{"formula": "amorphous SiO2 with 4.1×10¹⁴ OH/cm²", "case": "reaction O-H* + Ru(EtCp)2 → O-Ru(EtCp)* + EtCpH (Ru(EtCp)2 = bis(ethylcyclopentadienyl)ruthenium) at a full inhibitor layer of (dimethylamino)dimethyl(3,3,3-trifluoropropyl)silane (bound by SiMe2(C2H4CF3)(NMe2) + H* → SiC5H10F3* + C2H7N; 2.1 per nm²), less one molecule per cell,, 1.45 nm² supercell, gas pressure 10 Pa", "xc": "transition-state theory on optB88-vdW//r2SCAN+rVV10", "remark": "not checked against measurements; from a constrained structure, not a true saddle; one patch of a glass that a learned potential made; the slab has a lower form; with estimated vibrations", "Arrhenius activation energy of the reaction from the adsorbed state (250 °C) [eV]": 2.42, "log10 of the rate constant of the reaction from the adsorbed state in s⁻¹ (250 °C)": -12.2, "log10 of the reverse rate constant in s⁻¹ (250 °C)": 2.5, "log10 of the reaction probability per collision (250 °C)": -17.4}
{"formula": "bare Ru(0001) slab", "case": "reaction HfCp(NMe2)3 → C11H22HfN3* + H* (by C-H scission; HfCp(NMe2)3 = (cyclopentadienyl)tris(dimethylamido)hafnium) at a full inhibitor layer of octylphosphonic acid (bound by OctPO3H2 → PC8H18O3* + ½ H2; 5.7 per nm²), 1.57 nm² supercell, gas pressure 10 Pa", "xc": "transition-state theory on optB88-vdW//r2SCAN+rVV10", "remark": "not checked against measurements; a structure isn't fully relaxed; a surface atom is drawn up, over an unknown barrier; from a constrained structure, not a true saddle; with estimated vibrations", "Arrhenius activation energy of the reaction from the adsorbed state (250 °C) [eV]": 8.54, "log10 of the rate constant of the reaction from the adsorbed state in s⁻¹ (250 °C)": -73.9, "log10 of the reaction probability per collision (250 °C)": -87.5}
{"formula": "bare Pt(111) slab", "case": "reaction MoCl5 → MoCl4* + Cl* at a full inhibitor layer of pyridine (bound by pyridine → C5H4N* + ½ H2; 4.2 per nm²), less one molecule per cell,, 1.67 nm² supercell, gas pressure 10 Pa", "xc": "transition-state theory on rev-vdW-DF2//r2SCAN+rVV10", "remark": "not checked against measurements; an unconfirmed saddle; its electronic state is in doubt; the inhibitors move aside, over an unknown barrier; with estimated vibrations", "Arrhenius activation energy of the reaction from the adsorbed state (400 °C) [eV]": 0.10, "log10 of the rate constant of the reaction from the adsorbed state in s⁻¹ (400 °C)": 12.4, "log10 of the reverse rate constant in s⁻¹ (400 °C)": 11.2, "log10 of the forward rate per site in s⁻¹, ignoring the reverse reaction (400 °C)": 4.1}
{"formula": "TiN(111) capped by 1 ML O in the next-layer N positions, with one in three O bearing H", "case": "reaction O-H* + HfCl4 → O-HfCl3* + HCl at a full inhibitor layer of 3-hexyne (bound by hexyne + H* → C6H11*; 3.1 per nm²), 1.62 nm² supercell, gas pressure 10 Pa", "xc": "transition-state theory on rev-vdW-DF2//r2SCAN+rVV10", "remark": "not checked against measurements; from a constrained structure, not a true saddle; the true top may be higher; with estimated vibrations", "Arrhenius activation energy of the reaction from the adsorbed state (250 °C) [eV]": 1.64, "log10 of the rate constant of the reaction from the adsorbed state in s⁻¹ (250 °C)": -4.9, "log10 of the reaction probability per collision (250 °C)": -18.8}
{"formula": "bare W(110) slab", "case": "reaction SiH(NMe2)3 → Si(NMe2)3* + H* (SiH(NMe2)3 = tris(dimethylamino)silane) at a full inhibitor layer of butanethiol (bound by BuSH → C4H9S* + ½ H2; 6.1 per nm²), less one molecule per cell,, 1.48 nm² supercell, gas pressure 10 Pa", "xc": "transition-state theory on r2SCAN+rVV10", "remark": "not checked against measurements; from a constrained structure, not a true saddle; the inhibitors move aside, over an unknown barrier; the reference layer relaxed to a lower form; with estimated vibrations", "Arrhenius activation energy of the reaction from the adsorbed state (250 °C) [eV]": 3.85, "log10 of the prefactor of the reaction from the adsorbed state in s⁻¹ (250 °C)": 10.3, "log10 of the rate constant of the reaction from the adsorbed state in s⁻¹ (250 °C)": -26.8, "log10 of the reaction probability per collision (250 °C)": -41.1}
{"formula": "amorphous HfO2 with 6.7×10¹⁴ OH/cm²", "case": "reaction [C8H17S]* + HfCp(NMe2)3 → NMe2* + [C8H17S]Hf(C5H5)(NMe2)2 (HfCp(NMe2)3 = (cyclopentadienyl)tris(dimethylamido)hafnium) at a full inhibitor layer of 1-octanethiol (bound by OctSH + OH* → C8H17S* + H2O; 4.2 per nm²), 1.19 nm² supercell, gas pressure 10 Pa", "xc": "transition-state theory on HSE06-D3(BJ)//r2SCAN+rVV10", "remark": "not checked against measurements; from a constrained structure, not a true saddle; one patch of a glass that a learned potential made; with estimated vibrations", "Arrhenius activation energy of the reaction from the adsorbed state (250 °C) [eV]": 4.24, "log10 of the rate constant of the reaction from the adsorbed state in s⁻¹ (250 °C)": -32.7, "log10 of the reaction probability per collision (250 °C)": -46.5}
{"formula": "amorphous Ta2O5 with 4.7 OH per nm², carrying the product of Ru(chd)(CO)3 → Ru(chd)(CO)2* + CO", "case": "reaction Ru(chd)(CO)2* + H2 → Ru(chd)(CO)2(H2) (which leaves the surface), 1.27 nm² cell, gas at 10 Pa", "xc": "transition-state theory on rev-vdW-DF2//r2SCAN+rVV10", "remark": "not checked against measurements; one patch of a glass that a learned potential made; the precursor's own reaction is doubtful; the saddle may be that of another motion; the slab has a lower form", "Arrhenius activation energy of the reaction from the adsorbed state (250 °C) [eV]": 0.54, "log10 of the rate constant of the reaction from the adsorbed state in s⁻¹ (250 °C)": 7.0, "log10 of the reverse rate constant in s⁻¹ (250 °C)": 8.5, "log10 of the reaction probability per collision (250 °C)": -5.8}
{"formula": "bare Mo(110) slab", "case": "reaction Mo(CO)6 → Mo(CO)5* + CO* at a full inhibitor layer of butyltrihydroxysilane (bound by Si(nBu)(OH)3 → SiC4H11O3* + ½ H2; 5.2 per nm²), less one molecule per cell,, 1.54 nm² supercell, gas pressure 10 Pa", "xc": "transition-state theory on r2SCAN+rVV10", "remark": "not checked against measurements; from a constrained structure, not a true saddle; the reference layer relaxed to a lower form; with estimated vibrations", "Arrhenius activation energy of the reaction from the adsorbed state (250 °C) [eV]": 4.11, "log10 of the prefactor of the reaction from the adsorbed state in s⁻¹ (250 °C)": 9.0, "log10 of the rate constant of the reaction from the adsorbed state in s⁻¹ (250 °C)": -30.7, "log10 of the reaction probability per collision (250 °C)": -43.7}